[r²SCAN] Ag3In4 (I4/mmm), +1.5% uniaxial strain parallel to [001]: density of electronic states g(E) within roughly 0.2 eV on either side of the Fermi level = 0.351 states/eV per atom, E(ε) − E(0) = 0.273 meV atom⁻¹, σ (uniaxial, tension positive) = 0.172 GPa
[PBEsol] hcp hafnium (P63/mmc): ρλ figure of merit for basal-plane transport = 15.12 10⁻¹⁶ Ω m², ρ0λ along c = 11.32 10⁻¹⁶ Ω m²
[PET-OMat-S (machine-learned potential)] Cd2Zn3S4Se (R3m), biaxial ε∥ = -2.4%, (0001) plane: E(ε) − E(0) = 9.071 meV atom⁻¹, average in-plane stress (tensile positive) = -2.701 GPa
[PBE] Co4B3 (C2/c), -1.5% biaxial strain in the (100) plane: distance from boron to the furthest atom in its first coordination sphere = 2.297 Å, lattice strain Δd/d0 of the (100) planes = 1.187 %
[HSE06@PBE] GeSiO4 (I41md): theoretical electronic band gap = 5.3 eV
[PBEsol] SnSi3O8 (R3m): orientationally averaged effective hole mass (harmonic average) = 1.978 mₑ
[optB88-vdW] W2MoGeSi5 (Cm), +1.5% uniaxial strain parallel to [001]: V/N = 14 Å³/atom
[SevenNet-l3i5 (machine-learned potential)] SrZrCo4Ge4 (C2/m), biaxial ε∥ = +0.75%, (010) plane: E(ε) − E(0) = 0.933 meV atom⁻¹, average in-plane stress (tensile positive) = 1.241 GPa
[r²SCAN] NiClI, sheet: theoretical electronic band gap = 0.9 eV
[SevenNet-0 (machine-learned potential)] HfZrSnO6 (P3m1): lowest zone-centre optic mode frequency (negative when imaginary) = 85.81 1/cm
[PBEsol] MgZnO2 (P3m1), P3m1 ordered phase, 33% dissimilar pairs: length of lattice vector a = 3.262 Å, unit-cell edge length c = 15.40 Å, ρ_calc = 4.271 g/cm^3, average distance from each atom to its closest neighbor = 1.971 Å
[PBE] CsGeI2Br (Pmmm), -1% uniaxial strain parallel to [100]: V/N = 40 Å³/atom